Au2 Ga1 Y3 (P4/mmm, No. 123) / DFT (PBEsol) / unit-cell edge length a: 3.535 Å / length of lattice vector c: 10.69 Å / density: 9.077 g cm⁻³ / mean nearest-neighbour (NN) spacing: 3.057 Å
Cl6 Ge1 K2 Zn1 (R3, No. 146) / DFT (r2SCAN) / formation energy: -1.57 eV per atom